First-principles data

ωB97X-D3(BJ) predicts that the product complex of the gas-phase ligand exchange Ru(C2H5)Cp(CO)2 + AlI3 → RuCpI(CO)2 + Al(C2H5)I2 (singlet) has a Ru-C bond length (bond that breaks during the reaction) of 5.81 angstrom, a Mayer bond order (MBO) of the Ru–C bond cleaved during the reaction of 0.00, an Al-I bond length (bond that breaks during the reaction) of 2.66 angstrom, a Mayer bond order (MBO) of the Al–I bond cleaved during the reaction of 0.62, a ruthenium–iodine distance for the bond that the reaction forms of 2.66 angstrom and a Ru–I Mayer BO (bond made in the reaction) of 0.77.